DFT results

Formula	Symmetry	experimental value	Theory	Resistivity at 300 K [μΩ cm]
CuCo2S4	Fd-3m	resistivity = 400 μΩ cm (spinel, 298 K)	r²SCAN	93
tetragonal NaMg3In2	P4/mmm	-	r²SCAN	10
fcc Cu	-	resistivity = 1.7 μΩ cm (fcc, 298 K)	r²SCAN	2
tetragonal BaAg2GeAs	I4mm	-	GGA-PBEsol	22
tetragonal CaH	P4/nmm	-	r²SCAN	11
HfTe	P4/nmm	-	r²SCAN	85
CoSn-type PtTl	-	-	GGA-PBEsol	13
tetragonal LaNi2B2C	I4/mmm	-	r²SCAN	17
trigonal Ta3ReTc2	P-3m1	-	r²SCAN	4
tetragonal LiNiP	P4/nmm	-	r²SCAN	33
hexagonal LuAuSi	P-6m2	-	GGA-PBEsol	62
Ni2CuBe2Si	P-3m1	-	r²SCAN	9